Computed values

Compound	Space group	Method	Result
NiNb₅	P4/mmm	hybrid DFT (HSE06)	electronic density of states near the Fermi level (within about 0.2 eV) 0.803 states/eV per atom
CO₂	Cmce	optB86b-vdW	directionally averaged hole effective mass (harmonic mean) 2.872 mₑ